Compound; Space group; System; Method; Remark; Energy of formation [eV]
Al₂Ru₃Ti; P4/mmm, no. 123; neutral Al-on-Ru antisite defect (Al(Ru)) (next to 8 Al), 24-atom cell, from the pure elements; SCAN; doubtful: it includes the strain energy of another functional's geometry; -0.02